formula & space group & case & functional & result \\
\hline
baddeleyite-type hafnium dioxide & - & Ir at an interstitial site, charge +2, spin 1/2, about Ci symmetry, nucleus: Hf with 7 O at 2.02 to 2.29 Å, 4.73 Å from the atom with the most spin, mean of 2 alike & HSE & Voronoi atomic spin population ρ 0.006 electrons; p contribution to the site's PAW-sphere spin magnetisation 0.001 electrons; Nd↑ − Nd↓ in the atom's PAW sphere 0.006 electrons \\
4H-silicon carbide & P6_3mc, hexagonal & S-vacancy pair (S_C–v_C), 4H polytype, charge +1, spin 1/2, on the hexagonal site of C and the quasi-cubic site of C, about Cs symmetry, nucleus: Si with 4 C at 1.87 to 1.90 Å, 3.07 Å from the atom with the most spin, mean of 2 alike & r²SCAN on HSE06 geometries & Voronoi atomic spin population ρ 0.013 electrons \\